compound & system & theory & remark & result \\
\hline
amorphous HfO2 with 6.7×10¹⁴ OH/cm² & reaction [C3H4F3S]* + Hf(NMe2)4 → NMe2* + [C3H4F3S]Hf(NMe2)3 (Hf(NMe2)4 = tetrakis(dimethylamido)hafnium) at a full inhibitor layer of CF3C2H4SH (bound by CF3C2H4SH + OH* → C3H4SF3* + H2O; 3.3 per nm²), in-plane cell area 1.19 nm² & optB88-vdW//r2SCAN+rVV10 & not checked against measurements; one patch of a glass that a learned potential made & energy change of reaction from isolated reactants to adsorbed products -0.97 eV; net reaction energy with reactants and products at infinite separation 0.09 eV \\
pristine TiN(100) & reaction C2H5* + H2 → C2H6 + H* at a full inhibitor layer of iodoethane (bound by EtI → C2H5* + I*; 1.7 per nm²), in-plane cell area 1.78 nm² & optB88-vdW//r2SCAN+rVV10 & r2SCAN+rVV10 missed its lab check on layers' densities and losses & barrier height measured from the adsorbed state 0.74 eV; transition-state level, with the zero of energy at the separated reactants 0.50 eV; energy change of reaction from isolated reactants to adsorbed products -0.52 eV; net reaction energy with reactants and products at infinite separation 0.03 eV; energy cost of desorbing the volatile by-product 0.54 eV \\